DFT results

According to PBEsol, with HSE06's band energies, CuGa<sub>3</sub>P<sub>2</sub>Se<sub>2</sub> (P-4m2) has a weighted electron mobility of 120 cm²/(V s) and an electron mobility along c, where the crystal is tetragonal, trigonal or hexagonal of 1800 cm²/(V s).
According to r2SCAN+U, CaMn2F6 (P42/mnm) has a volume of 14.0 Å³ per atom.
According to r2SCAN, Li<sub>2</sub>Ca<sub>2</sub>Si<sub>5</sub>O<sub>13</sub> (P-1) has a formation energy of -3.06 eV per atom.
At the Meep, on r2SCAN level, Sc<sub>3</sub>Pd<sub>4</sub> (R-3) shows a wire-grid extinction ratio at 365 nm of 27.8 dB and a wire-grid transmittance at 365 nm of 65 %.
According to r2SCAN, LaCrOTe2 (Pnma) has a volume of 23.2 Å³ per atom.
According to r2SCAN+U, orthorhombic LaTiO3 (Pnma) has a density of 6.18 g/cm³ and an energy above competing phases of -69 meV/atom.
According to r2SCAN+rVV10, lithium dihydrogen phosphate (Pna2<sub>1</sub>) has a magnetic moment of 0.00 μB per atom.
According to r2SCANh, CuNi<sub>3</sub>O<sub>6</sub> (P-1) has a volume of 10.2 Å³ per atom.
At the r2SCAN level, Ca<sub>2</sub>Cu<sub>15</sub>Zn<sub>2</sub> (R-3m) shows a formation energy of -0.09 eV per atom.
According to r2SCAN+rVV10, SrCu<sub>2</sub>As<sub>2</sub> (I4/mmm) has a volume of 18.7 Å³ per atom.
According to r2SCAN, La<sub>2</sub>SiN<sub>3</sub> (C2/m) has a formation energy of -1.28 eV per atom.
According to revTPSS, Ta6MoFe (I4/mmm) has a magnetic moment of 0.00 μB per atom.
According to r2SCAN, Ti(SeO<sub>3</sub>)<sub>2</sub> (P2<sub>1</sub>/c) has a highest vibration at Γ, without the longitudinal shift of 885 cm⁻¹, a share of the strongest infrared line between 770 and 1250 cm⁻¹ in the strength of all of 0.00 %, a strength of the strongest infrared line between 770 and 1250 cm⁻¹ of 16 km/mol per formula unit, a strength per volume of all the infrared lines between 770 and 1250 cm⁻¹ of 0.11 km/mol per Å³ and a strongest infrared line between 770 and 1250 cm⁻¹ of 848 cm⁻¹.
At the Boltzmann equation in r2SCAN, with Sn's mass set to 72.6 level, ilmenite-type ZnSnO3 (R-3) (temperature: 300, mass of: Sn, mass: 72.6) shows a mean lattice thermal conductivity at 300 K by the Boltzmann equation in r2SCAN, with one element's mass changed of 7.10 W/(m K), a lattice thermal conductivity in its best direction at 300 K by the Boltzmann equation in r2SCAN, with one element's mass changed of 7.85 W/(m K), a lattice thermal conductivity in its worst direction at 300 K by the Boltzmann equation in r2SCAN, with one element's mass changed of 5.61 W/(m K), a ratio of the best direction's lattice thermal conductivity to the worst's at 300 K by the Boltzmann equation in r2SCAN, with one element's mass changed of 1.40, a mean lattice thermal conductivity with one isotope of each element at 300 K by the Boltzmann equation in r2SCAN, with one element's mass changed of 7.18 W/(m K) and a mean width of the phonons, as a share of their frequency, at 300 K by the Boltzmann equation in r2SCAN, with one element's mass changed of 2.20 %.
According to r2SCAN, ScIn (P4/mmm) has a density of 5.95 g/cm³, an energy above competing phases of -63 meV/atom, a cohesive energy of 3.76 eV/atom and a states at Fermi level of 0.54 per eV per atom.
According to r2SCAN, Ru<sub>5</sub>Ir<sub>4</sub> (I4/mmm) has a volume of 13.8 Å³ per atom.
According to HSE06, ZnBe<sub>3</sub>Se<sub>4</sub> (R3m) has a calculated band gap of 3.12 eV.
According to Boltzmann equation in r2SCAN+rVV10, BiSbTe<sub>2</sub>S (R3m) has a share of the lattice thermal conductivity that is tunnelling between modes at 300 K by the Boltzmann equation in r2SCAN of 10.74 %, a ratio of the best direction's lattice thermal conductivity to the worst's at 300 K by the Boltzmann equation in r2SCAN of 3.73, a lattice thermal conductivity in r2SCAN with dispersion forces at 300 K in the worst direction of 0.522 W/(m K), a mean width of the phonons, as a share of their frequency, in r2SCAN with dispersion forces at 300 K of 4.2 % and a mean lattice thermal conductivity at 300 K by the Boltzmann equation in r2SCAN of 1.47 W/(m K).
At the r2SCAN, of the electrons alone, at long wavelengths level, lithium calcium germanate (I-42m) shows a birefringence of 0.011 and a refractive index of 1.769.
According to r2SCAN+D4, Bi(N3)3 (P-1) has a shear modulus of 13 GPa and a Young's modulus of 34 GPa.
At the r2SCAN+rVV10 level, the (10-14) surface of Pb2Sn2As3 (R-3m) shows a work function of 4.34 eV.
At the HSE06 level, molybdenum oxytrifluoride (Cmcm) shows a calculated least direct gap of 0.94 eV and a calculated band gap with spin-orbit coupling of 0.91 eV.
According to r2SCAN, a Sc<sub>2</sub>GaGe(001) slab (Amm2) has a surface energy of 1.06 J/m².
At the r2SCAN+rVV10 level, CeTe<sub>2</sub>I<sub>2</sub> (C2/m) shows a formation energy of -1.10 eV per atom.
According to PBEsol, Fe5B2 (Cmmm) has a phonon-limited resistivity at 300 K along the best direction of 14.91 μΩ cm, a mean spin polarisation of a current that phonons alone scatter of 52 %, a size of the mean spin polarisation of a current that phonons alone scatter of 52 % and a largest spin polarisation along any direction of a current that phonons alone scatter of 62 %.
At the Boltzmann equation in r2SCAN, with Be's mass set to 65.4 level, Cu<sub>2</sub>BeGeTe<sub>4</sub> (I-4) (temperature: 300, mass of: Be, mass: 65.4) shows a mean lattice thermal conductivity at 300 K by the Boltzmann equation in r2SCAN, with one element's mass changed of 11.19 W/(m K), a lattice thermal conductivity in its best direction at 300 K by the Boltzmann equation in r2SCAN, with one element's mass changed of 11.43 W/(m K), a lattice thermal conductivity in its worst direction at 300 K by the Boltzmann equation in r2SCAN, with one element's mass changed of 10.71 W/(m K), a ratio of the best direction's lattice thermal conductivity to the worst's at 300 K by the Boltzmann equation in r2SCAN, with one element's mass changed of 1.07, a mean lattice thermal conductivity with one isotope of each element at 300 K by the Boltzmann equation in r2SCAN, with one element's mass changed of 11.46 W/(m K) and a mean width of the phonons, as a share of their frequency, at 300 K by the Boltzmann equation in r2SCAN, with one element's mass changed of 0.93 %.
At the r2SCAN level, KBaTa<sub>2</sub>O<sub>6</sub> (P4/mmm) shows a shear modulus of 118 GPa and a Young's modulus of 295 GPa.
According to DD-RSH-CAM with spin-orbit coupling, BaYCuTe<sub>3</sub> (Cmcm) has a calculated excess of the least direct gap over the band gap by DD-RSH-CAM of 0.39 eV.
At the r2SCAN level, TiAl<sub>2</sub> (Cmmm) shows a plasma energy in r2SCAN of 3.57 eV, a resistivity at 300 K of a square wire 8 nm wide in r2SCAN of 30.0 μΩ cm, a phonon-limited resistivity at 77 K by Ziman's formula of 1.29 μΩ cm, a Drude lifetime of the electrons at 300 K in r2SCAN of 23.7 fs, a rise of the phonon-limited resistivity with temperature at 300 K in r2SCAN of 0.408 % per K and a ratio of the highest to the lowest resistivity by direction in r2SCAN of 1.83.
According to r2SCAN+U, Ni<sub>5</sub>(SeO<sub>3</sub>)<sub>4</sub>Br<sub>2</sub> (P-1) has a magnetic moment of 0.00 μB per atom.
At the r2SCAN, from the Fermi surface level, Ti<sub>3</sub>Nb (Pmmn) shows a mean plasma frequency of 3.93 eV.
According to r2SCAN+rVV10, Al<sub>2</sub>GeSe (I-42d) has a calculated band gap of 1.48 eV.